crystal  system  method  remark  result
OH adsorbate on a bare hexagonal La$_2$O$_3$(0001) slab  molecular adsorption, coverage 0.83 nm⁻²  r2SCAN+rVV10  -  E$_{def}$(surface) 2.18 eV; deformation energy of the adsorbate 0.01 eV; interaction energy between the deformed adsorbate and the deformed surface -3.76 eV; change in nonlocal dispersion energy on adsorption -0.09 eV; change in zero-point energy upon adsorption 0.12 eV; highest harmonic wavenumber of the adsorbate 3821 cm⁻¹
SiCl4 adsorbed on bare InP(110)  coverage 0.68 per nm², intact  r2SCAN+rVV10  at best metastable, as a reacted form is lower in r2SCAN+rVV10  E$_{def}$(surface) 0.01 eV; deformation energy of the adsorbate 0.02 eV; interaction energy between the deformed adsorbate and the deformed surface -0.56 eV; change in nonlocal dispersion energy on adsorption -0.33 eV; change in zero-point energy upon adsorption 0.01 eV; highest harmonic wavenumber of the adsorbate 624 cm⁻¹
BCl3 adsorbed on bare wurtzite ZnO(10-10)  coverage 0.75 per nm², intact  r2SCAN+rVV10  at best metastable, as a reacted form is lower in r2SCAN+rVV10  E$_{def}$(surface) 1.02 eV; deformation energy of the adsorbate 2.27 eV; interaction energy between the deformed adsorbate and the deformed surface -5.92 eV; change in nonlocal dispersion energy on adsorption -0.39 eV; change in zero-point energy upon adsorption 0.03 eV; highest harmonic wavenumber of the adsorbate 1054 cm⁻¹
O$_2$ on dried a-SiO$_2$, free OH density 1.4 × 10¹⁴ cm⁻², with strained, exposed Si  molecular adsorption, coverage 0.69 nm⁻²  r2SCAN+rVV10  one small patch, and a learned potential made the glass; the surface is metastable, as it has a lower form  E$_{def}$(surface) 0.00 eV; deformation energy of the adsorbate 0.00 eV; interaction energy between the deformed adsorbate and the deformed surface -0.22 eV; change in nonlocal dispersion energy on adsorption -0.16 eV; change in zero-point energy upon adsorption 0.02 eV; highest harmonic wavenumber of the adsorbate 1617 cm⁻¹
enol of pentane-2,4-dione adsorbed on the clean (111) face of Cu$_2$O  molecular adsorption, coverage 0.81 nm⁻²  r2SCAN+rVV10  -  E$_{def}$(surface) 0.40 eV; deformation energy of the adsorbate 0.47 eV; interaction energy between the deformed adsorbate and the deformed surface -2.32 eV; change in nonlocal dispersion energy on adsorption -0.34 eV
N2O adsorbed on Si(100)-(2×1), with one NH2 and one H on each dimer, and every NH2 on the same side of the row  coverage 0.85 per nm², intact  r2SCAN+rVV10  at best metastable, as a reacted form is lower in r2SCAN+rVV10  E$_{def}$(surface) 0.01 eV; deformation energy of the adsorbate 0.00 eV; interaction energy between the deformed adsorbate and the deformed surface -0.23 eV; change in nonlocal dispersion energy on adsorption -0.12 eV; change in zero-point energy upon adsorption 0.02 eV; highest harmonic wavenumber of the adsorbate 2341 cm⁻¹
MeOH adsorbed on amorphous InGaZnO4 with 6.9 OH per nm²  molecular adsorption, coverage 0.86 nm⁻²  r2SCAN+rVV10  one small patch, and a learned potential made the glass; the surface is metastable, as it has a lower form; at best metastable, as a reacted form is lower in r2SCAN+rVV10  E$_{def}$(surface) 0.33 eV; deformation energy of the adsorbate 0.04 eV; interaction energy between the deformed adsorbate and the deformed surface -1.40 eV; change in nonlocal dispersion energy on adsorption -0.23 eV; change in zero-point energy upon adsorption 0.07 eV; highest harmonic wavenumber of the adsorbate 3144 cm⁻¹
PH$_3$ on W(110) bearing a (2×1) half layer of O at threefold sites  molecular adsorption, coverage 0.88 nm⁻²  r2SCAN+rVV10  at best metastable, as a reacted form is lower in r2SCAN+rVV10  E$_{def}$(surface) 0.24 eV; deformation energy of the adsorbate 0.08 eV; interaction energy between the deformed adsorbate and the deformed surface -1.54 eV; change in nonlocal dispersion energy on adsorption -0.26 eV; change in zero-point energy upon adsorption 0.10 eV; highest harmonic wavenumber of the adsorbate 2453 cm⁻¹
H$_2$O on the Ru(0001) surface covered by one monolayer of H occupying fcc threefold hollows  molecular adsorption, coverage 0.99 nm⁻²  r2SCAN+rVV10  -  E$_{def}$(surface) 0.01 eV; deformation energy of the adsorbate 0.00 eV; interaction energy between the deformed adsorbate and the deformed surface -0.19 eV; change in nonlocal dispersion energy on adsorption -0.10 eV; change in zero-point energy upon adsorption 0.03 eV; highest harmonic wavenumber of the adsorbate 3876 cm⁻¹
SiHCl3 adsorbed on bare Si0.5Ge0.5(100), with buckled dimers (p(2×2))  coverage 0.82 per nm², intact  r2SCAN+rVV10  one random arrangement of the alloy; at best metastable, as a reacted form is lower in r2SCAN+rVV10  E$_{def}$(surface) 0.02 eV; deformation energy of the adsorbate 0.03 eV; interaction energy between the deformed adsorbate and the deformed surface -0.50 eV; change in nonlocal dispersion energy on adsorption -0.32 eV; change in zero-point energy upon adsorption 0.01 eV; highest harmonic wavenumber of the adsorbate 2288 cm⁻¹
HCOOH on unpassivated, bare Ta(110)  molecular adsorption, coverage 0.81 nm⁻²  r2SCAN+rVV10  -  E$_{def}$(surface) 0.22 eV; deformation energy of the adsorbate 3.61 eV; interaction energy between the deformed adsorbate and the deformed surface -6.54 eV; change in nonlocal dispersion energy on adsorption -0.34 eV; change in zero-point energy upon adsorption -0.02 eV; highest harmonic wavenumber of the adsorbate 3674 cm⁻¹
Sn(NMe2)4 adsorbed on bare CoSi2(111), ending in a Si-Co-Si trilayer  molecular adsorption, coverage 0.91 nm⁻²  r2SCAN+rVV10  partly dissociated, with a bond stretched by over 18%; at best metastable, as a reacted form is lower in r2SCAN+rVV10  E$_{def}$(surface) 0.80 eV; deformation energy of the adsorbate 3.91 eV; interaction energy between the deformed adsorbate and the deformed surface -8.89 eV; change in nonlocal dispersion energy on adsorption -1.20 eV
Ru(EtCp)2 adsorbed on bare Ge(100), with buckled dimers (p(2×2))  coverage 0.78 per nm², intact  r2SCAN+rVV10  -  E$_{def}$(surface) 0.65 eV; deformation energy of the adsorbate 0.53 eV; interaction energy between the deformed adsorbate and the deformed surface -2.31 eV; change in nonlocal dispersion energy on adsorption -0.80 eV
AlMe3 adsorbed on β-Si3N4(0001) with 6.0 F and 6.0 NH per nm²  molecular adsorption, coverage 0.67 nm⁻²  r2SCAN+rVV10  at best metastable, as a reacted form is lower in r2SCAN+rVV10  E$_{def}$(surface) 0.06 eV; deformation energy of the adsorbate 0.08 eV; interaction energy between the deformed adsorbate and the deformed surface -0.87 eV; change in nonlocal dispersion energy on adsorption -0.31 eV
SiCl$_4$ on the bare NiO(100) surface  molecular adsorption, coverage 0.73 nm⁻²  r2SCAN+rVV10  no Hubbard U  E$_{def}$(surface) 0.91 eV; deformation energy of the adsorbate 3.62 eV; interaction energy between the deformed adsorbate and the deformed surface -6.40 eV; change in nonlocal dispersion energy on adsorption -0.60 eV; change in zero-point energy upon adsorption 0.03 eV; highest harmonic wavenumber of the adsorbate 825 cm⁻¹
MoCl$_5$ on the bare MgO(100) surface  molecular adsorption, coverage 0.71 nm⁻²  r2SCAN+rVV10  a bond of the surface opens  E$_{def}$(surface) 2.06 eV; deformation energy of the adsorbate 1.35 eV; interaction energy between the deformed adsorbate and the deformed surface -6.28 eV; change in nonlocal dispersion energy on adsorption -0.51 eV; change in zero-point energy upon adsorption 0.03 eV; highest harmonic wavenumber of the adsorbate 656 cm⁻¹
vinyltrimethylsilane adsorbed on bare Cu(111)  molecular adsorption, coverage 1.14 nm⁻²  r2SCAN+rVV10  -  E$_{def}$(surface) 0.11 eV; deformation energy of the adsorbate 0.53 eV; interaction energy between the deformed adsorbate and the deformed surface -1.51 eV; change in nonlocal dispersion energy on adsorption -0.56 eV
SiMe3(OEt) adsorbed on Co(0001), with a full layer of H in fcc hollows  molecular adsorption, coverage 1.19 nm⁻²  r2SCAN+rVV10  -  E$_{def}$(surface) 0.00 eV; deformation energy of the adsorbate 0.02 eV; interaction energy between the deformed adsorbate and the deformed surface -0.57 eV; change in nonlocal dispersion energy on adsorption -0.46 eV
In(NMe2)3 adsorbed on hydroxylated α-Al2O3(0001), with 15.3 bridging OH per nm²  molecular adsorption, coverage 0.73 nm⁻²  r2SCAN+rVV10  -  E$_{def}$(surface) 0.68 eV; deformation energy of the adsorbate 0.73 eV; interaction energy between the deformed adsorbate and the deformed surface -3.73 eV; change in nonlocal dispersion energy on adsorption -0.80 eV
HfCl4 adsorbed on bare tetragonal W2N(001), of the β-Mo2N type  coverage 0.68 per nm², intact  r2SCAN+rVV10  the surface is metastable, as it has a lower form  E$_{def}$(surface) 0.50 eV; deformation energy of the adsorbate 2.98 eV; interaction energy between the deformed adsorbate and the deformed surface -8.22 eV; change in nonlocal dispersion energy on adsorption -0.85 eV; change in zero-point energy upon adsorption 0.04 eV; highest harmonic wavenumber of the adsorbate 292 cm⁻¹
EtSH adsorbed on bare Al(111)  coverage 0.91 per nm², intact  r2SCAN+rVV10  -  E$_{def}$(surface) 0.04 eV; deformation energy of the adsorbate 0.03 eV; interaction energy between the deformed adsorbate and the deformed surface -0.63 eV; change in nonlocal dispersion energy on adsorption -0.24 eV
SiCl2 adsorbed on bare NiAl(110)  coverage 1.08 per nm², intact  r2SCAN+rVV10  -  E$_{def}$(surface) 0.20 eV; deformation energy of the adsorbate 0.00 eV; interaction energy between the deformed adsorbate and the deformed surface -2.92 eV; change in nonlocal dispersion energy on adsorption -0.32 eV; change in zero-point energy upon adsorption 0.04 eV; highest harmonic wavenumber of the adsorbate 524 cm⁻¹
HfCl$_4$ on clean β-Mo$_2$N(001)  molecular adsorption, coverage 0.69 nm⁻²  r2SCAN+rVV10  the surface is metastable, as it has a lower form  E$_{def}$(surface) 0.55 eV; deformation energy of the adsorbate 2.93 eV; interaction energy between the deformed adsorbate and the deformed surface -7.55 eV; change in nonlocal dispersion energy on adsorption -0.81 eV; change in zero-point energy upon adsorption 0.03 eV; highest harmonic wavenumber of the adsorbate 299 cm⁻¹
SiH(NMe2)3 adsorbed on bare bixbyite Y2O3(111)  molecular adsorption, coverage 0.52 nm⁻²  r2SCAN+rVV10  at best metastable, as a reacted form is lower in r2SCAN+rVV10  E$_{def}$(surface) 0.13 eV; deformation energy of the adsorbate 0.45 eV; interaction energy between the deformed adsorbate and the deformed surface -2.25 eV; change in nonlocal dispersion energy on adsorption -0.69 eV